Simulation summary

Compound, Space group, Case, Method, Work function φ [eV]
TiRh5Ga4, P4/mmm, "(110) surface, 8.3 Å film", hybrid DFT (HSE06), 4.7